At the PET-OMat-S (machine-learned potential) level, B$_{6}$NP$_{5}$ (space group Pmm2) shows a shear modulus (VRH average) of 108.6 GPa, a modulus of elasticity (Hill average) of 268.4 GPa, a Voigt-Reuss-Hill Poisson ratio ν$_{VRH}$ of 0.235, an empirical Vickers hardness estimate of 16.40 GPa, an isotropic aggregate V$_{P}$ of 10.20 km/s and a polycrystalline shear wave velocity of 6.003 km/s.
According to PET-OMat-S (machine-learned potential), ZrCoNiSi$_{2}$ (space group I$\bar{4}$m2) has a shear modulus (VRH average) of 79.23 GPa, a modulus of elasticity (Hill average) of 205.2 GPa, a single-crystal elastic constant C11 of 244.7 GPa, a single-crystal elastic constant C12 of 105.9 GPa, a single-crystal elastic constant C13 of 137.4 GPa and a single-crystal elastic constant C33 of 258.3 GPa.
According to HSEsol, AuCu$_{2}$SbS$_{4}$ (space group I$\bar{4}$2m) has a shear modulus (VRH average) of 14.15 GPa, a modulus of elasticity (Hill average) of 40.07 GPa, a single-crystal elastic constant C11 of 100.9 GPa, a single-crystal elastic constant C12 of 70.50 GPa, a single-crystal elastic constant C13 of 67.97 GPa and a single-crystal elastic constant C33 of 99.39 GPa.
According to PET-OMat-S (machine-learned potential), Ti$_{2}$TaAl$_{9}$ (space group Fmmm) has a shear modulus (VRH average) of 84.48 GPa, a modulus of elasticity (Hill average) of 202.9 GPa, a Voigt-Reuss-Hill Poisson ratio ν$_{VRH}$ of 0.201, an isotropic aggregate V$_{P}$ of 7.060 km/s, a polycrystalline shear wave velocity of 4.320 km/s and an elastic Debye temperature θ$_{D}$ of 564.9 K.
At the MACE-MPA-0 (machine-learned potential) level, CuSnAs$_{2}$ (space group I$\bar{4}$2d) shows a shear modulus (VRH average) of 20.22 GPa, a modulus of elasticity (Hill average) of 54.54 GPa, a single-crystal elastic constant C11 of 77.18 GPa, a single-crystal elastic constant C12 of 51.05 GPa, a single-crystal elastic constant C13 of 51.42 GPa and a single-crystal elastic constant C33 of 78.58 GPa.
At the SevenNet-l3i5 (machine-learned potential) level, BaCoNiP2 (space group I-4m2) shows a shear modulus (VRH average) of 31.76 GPa, a modulus of elasticity (Hill average) of 83.27 GPa, a single-crystal elastic constant C11 of 145.3 GPa, a single-crystal elastic constant C12 of 29.39 GPa, a single-crystal elastic constant C13 of 56.77 GPa and a single-crystal elastic constant C33 of 90.47 GPa.
According to PET-OMat-S (machine-learned potential), VRuPt$_{2}$ (space group P4/mmm) has a shear modulus (VRH average) of 148.0 GPa, a modulus of elasticity (Hill average) of 371.4 GPa, a single-crystal elastic constant C11 of 394.8 GPa, a single-crystal elastic constant C12 of 202.9 GPa, a single-crystal elastic constant C13 of 165.1 GPa and a single-crystal elastic constant C33 of 413.8 GPa.
According to PET-OMAD-S (machine-learned potential), OsRu$_{3}$Se$_{8}$ (space group R$\bar{3}$) has a shear modulus (VRH average) of 99.30 GPa, a modulus of elasticity (Hill average) of 243.4 GPa, a maximum phonon frequency at Γ (simulation cell) of 269.2 cm^-1, an energy relative to the composition-weighted average of RuSe$_{2}$ and OsSe$_{2}$ in their Pa$\bar{3}$ forms of -0.668 meV/atom, a Voigt-Reuss-Hill Poisson ratio ν$_{VRH}$ of 0.226 and an isotropic aggregate V$_{P}$ of 5.576 km/s.
According to GGA-PBEsol, Ca$_{2}$SbBr (space group P4/mmm) has a shear modulus (VRH average) of 22.09 GPa, a modulus of elasticity (Hill average) of 55.01 GPa, a single-crystal elastic constant C11 of 56.94 GPa, a single-crystal elastic constant C12 of 31.12 GPa, a single-crystal elastic constant C13 of 9.27 GPa and a single-crystal elastic constant C33 of 114.9 GPa.
According to PET-OMAD-S (machine-learned potential), ordered Ba$_{0.5}$Sr$_{0.5}$ (space group Pm$\bar{3}$m) has a shear modulus (VRH average) of 5.63 GPa, a modulus of elasticity (Hill average) of 14.27 GPa, a single-crystal elastic constant C11 of 13.92 GPa, a single-crystal elastic constant C12 of 8.36 GPa, a single-crystal elastic constant C44 of 9.01 GPa and a Voigt-Reuss-Hill Poisson ratio ν$_{VRH}$ of 0.267.
At the MACE-MPA-0 (machine-learned potential) level, Mg$_{4}$IrAgGe$_{2}$ (space group P$\bar{6}$m2) shows a shear modulus (VRH average) of 32.94 GPa, a modulus of elasticity (Hill average) of 85.83 GPa, a single-crystal elastic constant C11 of 131.2 GPa, a single-crystal elastic constant C12 of 83.95 GPa, a single-crystal elastic constant C13 of 25.64 GPa and a single-crystal elastic constant C33 of 130.0 GPa.
At the MACE-MPA-0+D3(BJ) (machine-learned potential) level, Ti$_{2}$Pt$_{2}$S$_{7}$Te (space group Cm) shows a shear modulus (VRH average) of 19.39 GPa, a modulus of elasticity (Hill average) of 51.86 GPa, a maximum phonon frequency at Γ (simulation cell) of 393.2 cm^-1, a Voigt-Reuss-Hill Poisson ratio ν$_{VRH}$ of 0.337, an isotropic aggregate V$_{P}$ of 3.652 km/s and a polycrystalline shear wave velocity of 1.810 km/s.
According to MACE-MPA-0 (machine-learned potential), TaNbMo$_{2}$C$_{2}$ (space group P3m1) has a shear modulus (VRH average) of 103.5 GPa, a modulus of elasticity (Hill average) of 275.9 GPa, a single-crystal elastic constant C11 of 434.4 GPa, a single-crystal elastic constant C12 of 172.2 GPa, a single-crystal elastic constant C13 of 197.3 GPa and a single-crystal elastic constant C33 of 476.2 GPa.
According to SevenNet-0 (machine-learned potential), ZnZrO$_{3}$ (space group Pnma) has a shear modulus (VRH average) of 69.45 GPa, a modulus of elasticity (Hill average) of 182.9 GPa, a Voigt-Reuss-Hill Poisson ratio ν$_{VRH}$ of 0.317, an isotropic aggregate V$_{P}$ of 6.724 km/s, a polycrystalline shear wave velocity of 3.484 km/s and an elastic Debye temperature θ$_{D}$ of 508.9 K.
According to rVV10, Sc$_{2}$AsPSe$_{8}$ (space group C2) has a shear modulus (VRH average) of 15.61 GPa, a modulus of elasticity (Hill average) of 40.27 GPa, a Voigt-Reuss-Hill Poisson ratio ν$_{VRH}$ of 0.290, an isotropic aggregate V$_{P}$ of 3.462 km/s and a polycrystalline shear wave velocity of 1.884 km/s.
According to MACE-MPA-0 (machine-learned potential), ZrTiNi$_{2}$Cu$_{2}$In$_{2}$ (space group P$\bar{4}$m2) has a shear modulus (VRH average) of 55.20 GPa, a modulus of elasticity (Hill average) of 145.3 GPa, a single-crystal elastic constant C11 of 228.7 GPa, a single-crystal elastic constant C12 of 54.90 GPa, a single-crystal elastic constant C13 of 111.7 GPa and a single-crystal elastic constant C33 of 168.3 GPa.
At the PET-MAD-S 1.6 (machine-learned potential) level, HgZn3Se2Te2 (space group P3m1) shows a shear modulus (VRH average) of 21.37 GPa, a modulus of elasticity (Hill average) of 55.95 GPa, a single-crystal elastic constant C11 of 75.22 GPa, a single-crystal elastic constant C12 of 34.18 GPa, a single-crystal elastic constant C13 of 30.62 GPa and a single-crystal elastic constant C33 of 100.7 GPa.
At the GGA-PBEsol level, InAl$_{2}$P$_{2}$Bi (space group Cm) shows a shear modulus (VRH average) of 32.26 GPa, a modulus of elasticity (Hill average) of 82.74 GPa, a Voigt-Reuss-Hill Poisson ratio ν$_{VRH}$ of 0.282, an isotropic aggregate V$_{P}$ of 4.700 km/s and a polycrystalline shear wave velocity of 2.588 km/s.
At the MACE-MPA-0 (machine-learned potential) level, VZnGa$_{2}$ (space group P4/mmm) shows a shear modulus (VRH average) of 46.84 GPa, a modulus of elasticity (Hill average) of 122.2 GPa, a single-crystal elastic constant C11 of 157.9 GPa, a single-crystal elastic constant C12 of 73.74 GPa, a single-crystal elastic constant C13 of 77.71 GPa and a single-crystal elastic constant C33 of 162.4 GPa.
At the PET-OMAD-S (machine-learned potential) level, Zr$_{3}$CN$_{2}$ (space group Cm) shows a shear modulus (VRH average) of 84.78 GPa, a modulus of elasticity (Hill average) of 223.8 GPa, a Voigt-Reuss-Hill Poisson ratio ν$_{VRH}$ of 0.320, an isotropic aggregate V$_{P}$ of 6.763 km/s, a polycrystalline shear wave velocity of 3.482 km/s and an elastic Debye temperature θ$_{D}$ of 501.3 K.
At the PET-OMAD-S (machine-learned potential) level, Y$_{4}$S$_{2}$TeSeH$_{4}$ (space group C2/m) shows a shear modulus (VRH average) of 81.10 GPa, a modulus of elasticity (Hill average) of 185.8 GPa, a Voigt-Reuss-Hill Poisson ratio ν$_{VRH}$ of 0.145, an isotropic aggregate V$_{P}$ of 5.978 km/s, a polycrystalline shear wave velocity of 3.851 km/s and an elastic Debye temperature θ$_{D}$ of 500.0 K.
According to PET-OMat-S (machine-learned potential), HfTiIn (space group P4/nmm) has a shear modulus (VRH average) of 21.22 GPa, a modulus of elasticity (Hill average) of 58.86 GPa, a single-crystal elastic constant C11 of 108.3 GPa, a single-crystal elastic constant C12 of 85.13 GPa, a single-crystal elastic constant C13 of 50.44 GPa and a single-crystal elastic constant C33 of 202.3 GPa.
At the PET-OMat-S (machine-learned potential) level, Rb$_{2}$SBr$_{4}$ (space group I4/mmm) shows a shear modulus (VRH average) of 4.52 GPa, a modulus of elasticity (Hill average) of 11.51 GPa, a single-crystal elastic constant C11 of 14.85 GPa, a single-crystal elastic constant C12 of 4.35 GPa, a single-crystal elastic constant C13 of 5.37 GPa and a single-crystal elastic constant C33 of 16.86 GPa.
At the SevenNet-0 (machine-learned potential) level, SrCdIn$_{2}$Sn (space group I4mm) shows a shear modulus (VRH average) of 2.99 GPa, a modulus of elasticity (Hill average) of 8.71 GPa, a single-crystal elastic constant C11 of 33.79 GPa, a single-crystal elastic constant C12 of 30.39 GPa, a single-crystal elastic constant C13 of 30.69 GPa and a single-crystal elastic constant C33 of 42.43 GPa.